Q: What does RPBE//r2SCAN+rVV10 give for the etch step (*O)3Si(OH) + HF(g) + HF(g) → (*O)2SiF(OH) + *OH + HF(g) (HF breaking the Si-O back bond, with a second HF as the proton's relay) on amorphous SiO2 surface bearing 4.1 OH per square nanometre (at one SiO₄ unit with initial-state Si–O distances of 1.60, 1.63, 1.64 and 1.64 Å, lateral cell area 1.45 nm²) (remark: not checked against measurements; a better way to the gas may need less; one patch of a glass that a learned potential made; one site of one small amorphous model; the surface is metastable, as it has a lower form)?
A: The desorption energy of the volatile product is 0.07 eV.